Calculated properties

Formula	Symmetry	Case	Functional	Result	expt.
ZrGa2Al3	P-4m2	-	r2SCAN	atomic volume 18.0 Å³ per atom	-
rock-salt BaO	Fm-3m	+1.5% shear, axes [001] and [110]	DD-PBE0	computed bandgap 3.94 eV	unstrained BaO (NaCl structure, Fm-3m): band gap = 3.98 eV (2 K, direct, at X)
V6ZnSb	Pm-3	-	r2SCAN+SOC	mean density of states in a window of roughly ±0.2 eV centred on EF 1.587 states/eV per atom	-
InAl2NAs2	I-4m2	under biaxial strain of +1% in the (001) plane	r2SCAN	atomic volume 19.2 Å³ per atom	-
FePt3	P4/mmm	-	PBEsol	cell length a 3.868 Å; unit-cell parameter c 3.826 Å; mass density 18.59 g/cm³; ⟨dNN⟩ 2.720 Å	FePt3 (isoferroplatinum, Pm-3m): density = 18.41 g/cm³ (calculated from X-ray cell)
MgAg2SnSe4	P-42m	uniaxial strain ∥ [001]: +1.5%	r2SCAN	cell length a 5.896 Å; unit-cell parameter c 6.318 Å; mass density 5.101 g/cm³; ⟨dNN⟩ 2.591 Å; shortest Ag–X distance (X in the first shell) 2.654 Å; distance from Ag to its farthest first-shell neighbor 2.654 Å	-
Cs3Au2Cl	Immm	-	MACE-MPA-0+D3(BJ) (machine-learned potential)	atomic volume 44.0 Å³ per atom	-
InGa2AlAs4	C2/m	-	r2SCAN	atomic volume 20.0 Å³ per atom	-